Simulation summary

Task: estimate the DFT (LDA) result for Pt2Sn3 in P63/mmc.
Answer: density of electronic states g(E) within roughly 0.4 eV on either side of the Fermi level 0.344 states/eV per atom

Task: estimate the r2SCAN+rVV10 result for Fe<sub>6</sub>ZrGe<sub>4</sub> in #166 (remark: not the ground state).
Answer: density of electronic states g(E) within roughly 0.4 eV on either side of the Fermi level 0.476 states/eV per atom, DOS spin polarization near E<sub>F</sub> -35.72 % and largest on-site spin moment 2.783 μ_B

Task: estimate the DFT-HSE06 result for a Cl<sub>Te</sub> center (12-fold site) in keithconnite (Pd<sub>20</sub>Te<sub>7</sub>) (1 in 14).
Answer: density of electronic states g(E) within roughly 0.4 eV on either side of the Fermi level 0.344 states/eV per atom

Q: What does r2SCAN+SOC give for HfZrMoIr in #216?
A: The density of electronic states g(E) within roughly 0.4 eV on either side of the Fermi level is 0.749 states/eV per atom.

Task: estimate the DFT-HSE06 result for a Br<sub>Te</sub> center in CuSbTe in #198 (1 in 8).
Answer: density of electronic states g(E) within roughly 0.4 eV on either side of the Fermi level 0.449 states/eV per atom

Task: estimate the DFT-PBEsol result for Sc<sub>3</sub>Ga in #221.
Answer: density of electronic states g(E) within roughly 0.4 eV on either side of the Fermi level 1.303 states/eV per atom

Task: estimate the DFT-r2SCAN result for a Rh<sub>Pt</sub><sup>×</sup> center (site 2 of 2) in MnRhPt<sub>6</sub> in #139 (32-atom cell).
Answer: density of electronic states g(E) within roughly 0.4 eV on either side of the Fermi level 1.059 states/eV per atom, total magnetization of the cell 0.000 μ_B and largest on-site spin moment 4.252 μ_B

Task: estimate the DFT-r2SCAN result for a H<sub>i</sub><sup>×</sup> center in Hf<sub>2</sub>ZrRhAu<sub>2</sub>Al<sub>3</sub> in #38 (36-atom cell).
Answer: density of electronic states g(E) within roughly 0.4 eV on either side of the Fermi level 0.437 states/eV per atom

Task: estimate the DFT-PBEsol result for Ti<sub>3</sub>VIn<sub>2</sub> in #38.
Answer: density of electronic states g(E) within roughly 0.4 eV on either side of the Fermi level 1.114 states/eV per atom, DOS spin polarization near E<sub>F</sub> -0.95 %, Γ-point frequency of the computational cell's topmost phonon branch 272.4 1/cm, largest on-site spin moment 0.467 μ_B and enthalpy of mixing ΔH<sub>mix</sub> from the I4/mmm end members V<sub>2</sub>In and Ti<sub>2</sub>In 37.06 meV atom⁻¹

Task: estimate the DFT-HSE06 result for an Ag<sub>Co</sub> center in C15 NbCo<sub>2</sub> (1 in 16).
Answer: density of electronic states g(E) within roughly 0.4 eV on either side of the Fermi level 0.826 states/eV per atom

Q: What does rMS-RPBEl give for a neutral Nb vacancy (next to 4 Nb and 4 W) in Nb2WMo in F-43m (32-atom cell)?
A: The density of electronic states g(E) within roughly 0.4 eV on either side of the Fermi level is 0.736 states/eV per atom.

Q: What does MS-B86bl give for Pt<sub>2</sub>Cu in #156?
A: The density of electronic states g(E) within roughly 0.4 eV on either side of the Fermi level is 0.821 states/eV per atom.

Q: What does DFT-r2SCAN give for a Ta<sub>Nb</sub> center in NbB<sub>3</sub> in #15 (8.33% Ta)?
A: The density of electronic states g(E) within roughly 0.4 eV on either side of the Fermi level is 0.231 states/eV per atom.

Q: What does r2SCAN+SOC give for Sr<sub>2</sub>RhAuN in #123?
A: The density of electronic states g(E) within roughly 0.4 eV on either side of the Fermi level is 0.371 states/eV per atom.

Q: What does DFT-r2SCAN give for Hf<sub>2</sub>ScPt<sub>2</sub>Ag<sub>3</sub> in #38?
A: The density of electronic states g(E) within roughly 0.4 eV on either side of the Fermi level is 0.484 states/eV per atom, the G<sub>H</sub> is 53.45 GPa, the Young's modulus E in the Hill approximation is 140.7 GPa, the enthalpy of mixing ΔH<sub>mix</sub> from the P-62m end members Sc<sub>3</sub>Pt<sub>2</sub>Ag<sub>3</sub> and Hf<sub>3</sub>Pt<sub>2</sub>Ag<sub>3</sub> is -6.815 meV atom⁻¹, the isotropic Poisson ratio (VRH) is 0.316 and the v<sub>L</sub> (polycrystal) is 4.026 km/s.

Q: What does rMS-RPBEl give for W substituting for Si (4-fold site) in Pt2Si3 in P63/mmc (1 in 18)?
A: The density of electronic states g(E) within roughly 0.4 eV on either side of the Fermi level is 0.312 states/eV per atom.